{"compound": "AgInHfS4", "space_group": "Imma, #74", "system": "neutral Ag_{Hf} defect, 56-atom cell", "method": "PBEsol", "remark": "doubtful", "net spin magnetization integrated over the cell [Bohr magnetons]": 0.212, "largest local magnetic moment (spin contribution) [Bohr magnetons]": 0.032}